low-density amorphous SiO$_2$, one HCl molecule, at one supercell's bottleneck, ringed by 10 Si and 10 O atoms and centred 2.72 Å from the nearest atom of the empty host, with a closest H–O contact of 2.35 Å / PBE0-D3(BJ) on r²SCAN+rVV10 geometries (remark: not checked against measurements; the glass is a bond-switching model) / barrier to permeation (highest point of the easiest path through the glass, relative to the free gas): -0.13 eV / barrier to diffusion (highest point of the easiest path through the glass, relative to the lowest site): 0.28 eV
amorphous hydrogenated silicon carbide (a-SiC:H) containing 42 at.% hydrogen (Si$_{40}$C$_{44}$H$_{60}$ model), one HF molecule, diffusion bottleneck in a single cell, Si9C9 ring, centred 1.58 Å from the closest atom of the pristine glass, closest contact H···H at 1.51 Å / rev-vdW-DF2 on r²SCAN+rVV10 geometries (remark: not checked against measurements; the glass is a bond-switching model) / barrier to permeation (highest point of the easiest path through the glass, relative to the free gas): 0.80 eV / barrier to diffusion (highest point of the easiest path through the glass, relative to the lowest site): 1.20 eV
organosilicate glass (SiCOH) with two methyl groups to three Si (modelled as Si27C18O45H54), one Kr atom / PBE0-D3(BJ) on r²SCAN+rVV10 geometries (remark: not checked against measurements; the glass is a bond-switching model; in some cells one of the path's saddles is unconfirmed, so the barrier may be too low) / barrier to permeation (highest point of the easiest path through the glass, relative to the free gas, median over 5 cells): 0.27 eV / barrier to diffusion (highest point of the easiest path through the glass, relative to the lowest site, median over 5 cells): 0.52 eV
borophosphosilicate glass (BPSG) with 3 B and 2 P atoms per 14 Si atoms (Si$_{28}$B$_6$P$_4$O$_{75}$ cell), one H2 molecule, one cell's bottleneck, 4 Si/1 B/2 P/7 O ring, center 1.96 Å from nearest pristine-glass atom, min. contact 2.35 Å (H–O) / r²SCAN on r²SCAN+rVV10 geometries (remark: not checked against measurements; the glass is a bond-switching model) / barrier to permeation (highest point of the easiest path through the glass, relative to the free gas): 0.58 eV / barrier to diffusion (highest point of the easiest path through the glass, relative to the lowest site): 0.63 eV